## rhombohedral Co1 Ni1 Pt1 Si3 [R3m, No. 160], neutral silicon monovacancy (V_Si) (next to 1 Co, 3 Ni, 3 Pt and 3 Si), 24 atoms per supercell, pure elements as reference
DFT-LDA results
remark: doubtful: it includes the strain energy of another functional's geometry
defect formation enthalpy ΔHf: 2.55 eV

## tetragonal As1 Te1 Y1 [P4/nmm, No. 129], neutral yttrium on the tellurium site (Y_Te), 48 atoms per supercell, pure elements as reference
r²SCAN+SOC results
remark: doubtful: it includes the strain energy of another functional's geometry
defect formation enthalpy ΔHf: 0.89 eV

## orthorhombic Co7 Ni5 [Pmm2, No. 25], neutral cobalt monovacancy (V_Co) (site 5 of 5), Co-rich limit, 36-atom supercell
r2SCAN meta-GGA results
defect formation enthalpy ΔHf: 1.64 eV

## FePt3Ni8 [P2/m], neutral Ni vacancy (site 1 of 5), 24-atom cell, from the pure elements
PET-OMat-S (machine-learned potential) results
defect formation enthalpy ΔHf: 1.44 eV

## tetragonal Al3 Fe1 Rh2 [P4/mmm, No. 123], neutral iron monovacancy (V_Fe), 24 atoms per supercell, pure elements as reference
rMS-RPBEl results
remark: doubtful: it includes the strain energy of another functional's geometry
defect formation enthalpy ΔHf: 1.12 eV

## trigonal C1 N3 Nb2 V2 [P3m1, No. 156], neutral carbon monovacancy (v_C), 32 atoms per supercell, pure elements as reference
DFT (PBEsol) results
defect formation enthalpy ΔHf: 0.97 eV

## orthorhombic Bi1 Cu1 S3 Sr1 [Cmcm, No. 63], neutral sulfur monovacancy (V_S) (6-fold site), 36 atoms per supercell, pure elements as reference
DFT (PBEsol) results
defect formation enthalpy ΔHf: 2.46 eV

## tetragonal B2 Ge1 V5 [I4/mcm, No. 140], neutral oxygen interstitial (O_i), 32 atoms per supercell, pure elements as reference
SOGGA11 results
remark: doubtful: it includes the strain energy of another functional's geometry
defect formation enthalpy ΔHf: -1.68 eV

## Zr2Ti3NbN6 [Pmm2], neutral Ti-on-Zr antisite (site 2 of 2), 48-atom cell, from the pure elements
DFT-LDA results
remark: doubtful: it includes the strain energy of another functional's geometry
defect formation enthalpy ΔHf: 0.17 eV

## cubic Pd1 V2 [Fd-3m, No. 227], neutral hydrogen interstitial (H_i), V-rich limit, 24-atom supercell
HSE06 hybrid DFT results
remark: doubtful: it includes the strain energy of another functional's geometry
defect formation enthalpy ΔHf: 0.13 eV

## rhombohedral F6 Mg1 Mo1 [R-3, No. 148], neutral magnesium on the molybdenum site (Mg_Mo), 32 atoms per supercell, pure elements as reference
BLYP results
defect formation enthalpy ΔHf: -1.19 eV

## GdSiO [C2/m], neutral O interstitial, 24-atom cell, from the pure elements
DFT (PBEsol) results
defect formation enthalpy ΔHf: -4.04 eV

## monoclinic Al1 In1 N3 Y1 [P2_1, No. 4], neutral aluminum monovacancy (V_Al), 36 atoms per supercell, pure elements as reference
HSE06 hybrid DFT results
defect formation enthalpy ΔHf: 9.77 eV

## monoclinic P6 Sc5 Zr1 [C2/m, No. 12], neutral scandium on the phosphorus site (Sc_P) (site 2 of 2), 36 atoms per supercell, pure elements as reference
r2SCAN meta-GGA results
defect formation enthalpy ΔHf: 5.84 eV

## orthorhombic ordered Hf0.5Zr0.5OSe [Pmm2, No. 25], neutral hafnium on the zirconium site (Hf_Zr), 24 atoms per supercell, pure elements as reference
rev-vdW-DF2 results
remark: doubtful: it includes the strain energy of another functional's geometry
defect formation enthalpy ΔHf: -0.36 eV

## orthorhombic Cr4 Cu1 S8 Zn1 [F222, No. 22], neutral sulfur self-interstitial (S_i), 28 atoms per supercell, pure elements as reference
DFT (PBEsol) results
defect formation enthalpy ΔHf: 1.76 eV

## monoclinic ordered In0.75Ga0.25As [Pm, No. 6], neutral arsenic self-interstitial (As_i), 32 atoms per supercell, pure elements as reference
r²SCAN+D3(BJ)-ATM results
remark: doubtful: it includes the strain energy of another functional's geometry
defect formation enthalpy ΔHf: 2.13 eV

## TlZnCl3 [C2/m], neutral Zn vacancy, 30-atom cell, from the pure elements
MACE-MPA-0 (machine-learned potential) results
defect formation enthalpy ΔHf: 3.98 eV

## TaRhCuGa [F-43m], neutral Ga vacancy, 32-atom cell, from the pure elements
r2SCAN meta-GGA results
defect formation enthalpy ΔHf: 2.11 eV

## tetragonal La4 O2 Sn3 Sr2 [I4/mmm, No. 139], neutral strontium monovacancy (V_Sr), 33 atoms per supercell, pure elements as reference
PET-OMAD-S+D3(BJ) (machine-learned potential) results
defect formation enthalpy ΔHf: 3.52 eV

## tetragonal Co1 Si1 Ta4 [P4/mcc, No. 124], neutral silicon monovacancy (V_Si), 24 atoms per supercell, pure elements as reference
r²SCAN-L results
remark: doubtful: it includes the strain energy of another functional's geometry
defect formation enthalpy ΔHf: 3.33 eV

## tetragonal Ge1 Pd3 [I4/mcm, No. 140], neutral palladium monovacancy (V_Pd) (12-fold site), Ge-rich limit, 32-atom supercell
r2SCAN meta-GGA results
defect formation enthalpy ΔHf: 0.82 eV

## Ca2PdCuP2 [P-6m2], neutral Ca vacancy, 24-atom cell, from the pure elements
DFT (PBEsol) results
remark: doubtful
defect formation enthalpy ΔHf: 4.17 eV

## monoclinic Ir1 K3 Li1 O4 [C2/c, No. 15], neutral potassium monovacancy (V_K) (9-fold site), 36 atoms per supercell, pure elements as reference
r²SCAN+D3(BJ)-ATM results
defect formation enthalpy ΔHf: 2.70 eV